Within DFT-r2SCAN, a (100)-oriented tetragonal AlPdO4 surface (I41md, tetragonal) (slab: large) is found to have a fluorine adsorption energy calculated with the r²SCAN functional of 1.05 eV. Within DFT-r2SCAN, a (001)-oriented tetragonal Cu7Sb2Te2 surface (P4mm, tetragonal) (slab: large) is found to have a fluorine adsorption energy calculated with the r²SCAN functional of 0.15 eV. Within DFT-r2SCAN, a (0001)-oriented trigonal Pt2Ta4C3 surface (P-3m1, trigonal) (slab: large) is found to have a fluorine adsorption energy calculated with the r²SCAN functional of 0.12 eV. a (010)-oriented orthorhombic AuFeB surface (Cmcm, orthorhombic) (slab: large) was studied in DFT-r2SCAN, where its fluorine adsorption energy calculated with the r²SCAN functional equals 0.52 eV. a (001)-oriented orthorhombic niobium disilicide surface (C222, orthorhombic) (slab: large) was studied in DFT-r2SCAN, where its fluorine adsorption energy calculated with the r²SCAN functional equals -1.73 eV. Within DFT-r2SCAN, a (40-1)-oriented monoclinic Hf3Sc5Mg4N12 surface (C2/m, monoclinic) (slab: large) is found to have a fluorine adsorption energy calculated with the r²SCAN functional of -0.82 eV. Within DFT-r2SCAN, the (0001) surface of Ti4Pt2C2N (P-3m1) (slab: large) is found to have a fluorine adsorption energy calculated with the r²SCAN functional of 0.27 eV. Within DFT-r2SCAN, a (001)-oriented monoclinic Pt3Ni5 surface (P2/m, monoclinic) (slab: large) is found to have a fluorine adsorption energy calculated with the r²SCAN functional of -0.08 eV. a (101)-oriented tetragonal Sn7Fe5 surface (I4mm, tetragonal) was studied in DFT-r2SCAN, where its fluorine adsorption energy calculated with the r²SCAN functional equals -1.38 eV. The (101) surface of FeGa (P4/mmm) (slab: large) was studied in DFT-r2SCAN, where its fluorine adsorption energy calculated with the r²SCAN functional equals -0.50 eV. The (001) surface of Co21PdAl17Te2 (I4mm) (slab: large) was studied in DFT-r2SCAN, where its fluorine adsorption energy calculated with the r²SCAN functional equals 0.65 eV. Within DFT-r2SCAN, a (110)-oriented cubic Al8Mn5 surface (I-43m, cubic) is found to have a fluorine adsorption energy calculated with the r²SCAN functional of -1.56 eV. a (001)-oriented orthorhombic Co7Ge2 surface (Cmcm, orthorhombic) (slab: large) was studied in DFT-r2SCAN, where its fluorine adsorption energy calculated with the r²SCAN functional equals 0.03 eV. a (010)-oriented orthorhombic Cu6AgO8 surface (Pmn21, orthorhombic) was studied in DFT-r2SCAN, where its fluorine adsorption energy calculated with the r²SCAN functional equals 0.65 eV. monoclinic Ni5Ge3 (C2/c, monoclinic) was studied in DFT-r2SCAN (remark: −0.46 eV on another face), where its fluorine adsorption energy calculated with the r²SCAN functional equals -0.18 eV. Within DFT-r2SCAN, the (0001) surface of NiPt2 (P-3m1) (slab: large) is found to have a fluorine adsorption energy calculated with the r²SCAN functional of 0.84 eV. The (0001) surface of PdTa4S8 (P63/mmc) (slab: large) was studied in DFT-r2SCAN, where its fluorine adsorption energy calculated with the r²SCAN functional equals 0.68 eV. Within DFT-r2SCAN, the (0001) surface of Ti3Au2C2Sb (R3m) (slab: large) is found to have a fluorine adsorption energy calculated with the r²SCAN functional of 0.72 eV. Within DFT-r2SCAN, a (0001)-oriented rhombohedral Ti7C5As4 surface (R-3m, rhombohedral) (slab: large) is found to have a fluorine adsorption energy calculated with the r²SCAN functional of 0.60 eV. a (100)-oriented monoclinic Cu2AgO4 surface (C2/m, monoclinic) was studied in DFT-r2SCAN, where its fluorine adsorption energy calculated with the r²SCAN functional equals 2.08 eV. Within DFT-r2SCAN, the (001) surface of Ni3Sb (Pmmn) (slab: large) is found to have a fluorine adsorption energy calculated with the r²SCAN functional of 0.02 eV. Within DFT-r2SCAN, a (100)-oriented orthorhombic Pt3Ru4 surface (Pnma, orthorhombic) is found to have a fluorine adsorption energy calculated with the r²SCAN functional of 0.94 eV. Within DFT-r2SCAN, monoclinic Zr5ScN4 (C2/m, monoclinic) is found to have a fluorine adsorption energy calculated with the r²SCAN functional of -2.80 eV. a (0001)-oriented rhombohedral Au2Zr3N2 surface (R-3m, rhombohedral) (slab: large) was studied in DFT-r2SCAN, where its fluorine adsorption energy calculated with the r²SCAN functional equals -0.29 eV.